Calculated properties

C14H12CdN6O2S2 in P21/c | r²SCAN+rVV10 | DOS effective mass m*_DOS (holes): 12 mₑ | effective density of states for holes at T = 300 K: 1e+21 cm⁻³ | energy separation between the two highest valence bands: 0.00 eV
MnIn2Cl2F2 in No. 12 | r²SCAN+U+rVV10 | DOS effective mass m*_DOS (holes): 2.5 mₑ | effective density of states for holes at T = 300 K: 9.7e+19 cm⁻³ | separation of the two highest valence bands in the VBM spin channel: 0.34 eV
Bi3IrS6 in No. 11 | r²SCAN+rVV10 | DOS effective mass m*_DOS (holes): 2.4 mₑ | effective density of states for holes at T = 300 K: 9.3e+19 cm⁻³ | energy separation between the two highest valence bands: 0.18 eV
TbBrCl2 in No. 12 | r²SCAN+rVV10 | DOS effective mass m*_DOS (holes): 1.9 mₑ | effective density of states for holes at T = 300 K: 6.6e+19 cm⁻³ | energy separation between the two highest valence bands: 0.09 eV
MnTiS4 in No. 10 | r²SCAN+rVV10 | DOS effective mass m*_DOS (holes): 0.61 mₑ | effective density of states for holes at T = 300 K: 1.2e+19 cm⁻³ | separation of the two highest valence bands in the VBM spin channel: 0.01 eV
C10H18O4Sn2 in P-1 | r²SCAN+rVV10 | DOS effective mass m*_DOS (holes): 4.5 mₑ | effective density of states for holes at T = 300 K: 2.4e+20 cm⁻³ | energy separation between the two highest valence bands: 0.18 eV
Zn2(SeO3)Cl2 in P21/c | r²SCAN+rVV10 | DOS effective mass m*_DOS (holes): 7.1 mₑ | effective density of states for holes at T = 300 K: 4.7e+20 cm⁻³ | energy separation between the two highest valence bands: 0.00 eV
Bi2ScS4Br in No. 12 | r²SCAN+rVV10 | DOS effective mass m*_DOS (holes): 1.1 mₑ | effective density of states for holes at T = 300 K: 2.9e+19 cm⁻³ | energy separation between the two highest valence bands: 0.04 eV